* a-SiO₂ slab with 4.1 surface OH per nm², reaction [CHO2]* + Mo(CO)6 → [CHO2]Mo(CO)5* + CO at a full inhibitor layer of HCOOH (bound by HCOOH + OH* → CHO2* + H2O; 4.1 per nm²), 10 Pa gas pressure, 1.45 nm² cell: transition-state theory on HSE06-D3(BJ)//r2SCAN+rVV10 (remark: not checked against measurements; from a constrained structure, not a true saddle; one patch of a glass that a learned potential made; the slab has a lower form; with estimated vibrations) activation energy for reaction out of the adsorbed state from the Arrhenius equation at 250 °C 1.43 eV, log10 of the first-order rate constant for reaction of the adsorbed species, in s⁻¹, at 250 °C -0.9, lg(k_rev/s⁻¹), T = 250 °C 7.2, log10 of the fraction of impinging molecules that react at 250 °C -12.6